Computed values

1. GeSSe (No. 25), sheet, 1-layer slab: DFT (LDA) (remark: doubtful) conduction band minimum below the vacuum level 4.17 eV
2. MgNb$_2$S$_4$ (No. 58), (001)-oriented surface, t$_{film}$ = 8.4 Å: DFT-r2SCAN conduction band minimum below the vacuum level 4.18 eV
3. ordered In$_{0.75}$Ga$_{0.25}$Se$_{0.75}$S$_{0.25}$, sheet: DFT (LDA) (remark: doubtful) conduction band minimum below the vacuum level 4.61 eV
4. Hg3Zn2Te5 (Imm2), (100) surface, 6.7 Å film: optB88-vdW conduction band minimum below the vacuum level 3.90 eV